{"formula": "GaKCs2F6", "sg": "Fm-3m", "xc": "r²SCAN", "density [g/cm³]": 4.48, "energy above competing phases [meV/atom]": -38, "cohesive energy [eV/atom]": 4.10}
{"formula": "In(OH)3", "sg": "Cc", "xc": "r²SCAN", "density [g/cm³]": 4.50, "expt.": "In(OH)3 (Im-3): density = 4.4 g/cm³"}
{"formula": "Sr2Cu2O5", "sg": "P4/mmm", "xc": "r²SCAN", "density [g/cm³]": 5.73, "cohesive energy [eV/atom]": 4.58, "states at Fermi level [per eV per atom]": 0.525}
{"formula": "NiMgSi", "sg": "Pnma", "xc": "r²SCAN", "density [g/cm³]": 4.37, "energy above competing phases [meV/atom]": -34, "cohesive energy [eV/atom]": 4.11, "states at Fermi level [per eV per atom]": 0.36}
{"formula": "MoV", "sg": "P4/nmm", "xc": "PBE", "density [g/cm³]": 8.39, "energy above competing phases [meV/atom]": -22, "cohesive energy [eV/atom]": 5.95, "states at Fermi level [per eV per atom]": 0.70}
{"formula": "Sn3GaRh2", "sg": "Cmmm", "xc": "r²SCAN", "density [g/cm³]": 9.15, "cohesive energy [eV/atom]": 4.29, "states at Fermi level [per eV per atom]": 0.365}
{"formula": "Ta5WPb", "sg": "P4/nmm", "xc": "r2SCAN+rVV10", "density [g/cm³]": 15.98, "cohesive energy [eV/atom]": 7.54, "states at Fermi level [per eV per atom]": 0.856}
{"formula": "GaHgIO6", "sg": "P312", "xc": "r2SCAN+rVV10", "density [g/cm³]": 7.35, "energy above competing phases [meV/atom]": -27, "cohesive energy [eV/atom]": 3.36}
{"formula": "AlSBr", "sg": "I2_12_12_1", "xc": "r2SCAN+rVV10", "density [g/cm³]": 2.95, "energy above competing phases [meV/atom]": 119, "cohesive energy [eV/atom]": 3.91}
{"formula": "In2Sc", "sg": "I4_1/amd", "xc": "r²SCAN", "density [g/cm³]": 6.72, "energy above competing phases [meV/atom]": 7, "cohesive energy [eV/atom]": 3.40, "states at Fermi level [per eV per atom]": 0.57}
{"formula": "SnCl4", "sg": "P2_1/c", "xc": "r2SCAN+rVV10", "density [g/cm³]": 3.34, "energy above competing phases [meV/atom]": 38, "cohesive energy [eV/atom]": 2.89}
{"formula": "MgY2Te4", "sg": "R-3m", "xc": "r2SCAN+rVV10", "density [g/cm³]": 5.27, "energy above competing phases [meV/atom]": 72, "cohesive energy [eV/atom]": 4.36}